The (10-10) surface of Ta3Te2 in R32 was studied in r2SCAN, where its surface energy equals 0.11 J m⁻².
Within the Bethe-Salpeter equation (on r²SCAN's bands), Na2PbP2O7 in P-1 is found to have a lowest singlet exciton binding energy from the Bethe–Salpeter equation of 1.002 eV, a ΔEST of 508.1 meV, an oscillator strength of the first bright exciton along its strongest polarization direction of 5.16 per nm³, a total oscillator strength per unit volume of the lowest-energy bright exciton of 1.72 per nm³, an energy difference ΔE between the first non-dark singlet state and the lowest singlet state of 112 meV and an energy separation from S1 to the first bright excitonic state of 112 meV.